crystal & space group & method & remark & average ε∞ & n_avg (long-wavelength limit, mean over directions) \\
\hline
Mg2GaPN4 & Pmn2_1 & r2SCAN+D3(BJ)-ATM & - & 4.345 & 2.084 \\
Sc2TaNbO8 & Immm & PBEsol & - & 5.590 & 2.364 \\
BeZn2TeSe2 & Cm & PBEsol & - & 7.515 & 2.741 \\
MgZn2HgTe4 & I-4 & PBEsol & doubtful & 9.296 & 3.049 \\